Simulation summary

Crystal	Space group	Case	Method	Remark	Result
YSc5Ga2O2	Amm2	-	DFT-PBEsol	-	electronic density of states near the Fermi level (within about 0.4 eV) 0.722 states/eV per atom; Voigt–Reuss–Hill shear modulus 67.83 GPa; VRH Young's modulus 166.2 GPa; max. Γ phonon freq. (computed cell) 403.9 cm-1; mixing enthalpy with respect to Cmcm Y3GaO and Cmcm Sc3GaO 20.66 meV atom⁻¹; ν (Hill average) 0.225
cubic BaCuSi	No. 198	-	DFT-HSE06	-	electronic density of states near the Fermi level (within about 0.4 eV) 0.465 states/eV per atom
2H-NbSe2	-	substitutional P on the Se site (P_Se), substitution level 1/36	rev-vdW-DF2	doubtful: the cells may differ in a second way, such as a distortion that only some of them made, so their differences needn't come from the stated change	electronic density of states near the Fermi level (within about 0.4 eV) 0.629 states/eV per atom
Sc2HfTaC4	P2/m	neutral Sc vacancy (site 1 of 2), 32-atom cell	DFT-r2SCAN	-	electronic density of states near the Fermi level (within about 0.4 eV) 0.386 states/eV per atom